DFT results

crystal & system & theory & remark & free-surface segregation energy from an interstitial site in bulk WSi2 (negative if bound) (solute left where the cleavage finds it) [eV] \\
\hline
interstitial B at the (211) twin boundary in C11b WSi2 & one solute atom per 0.85 nm² & r2SCAN meta-GGA & not checked against measurements & -2.06 \\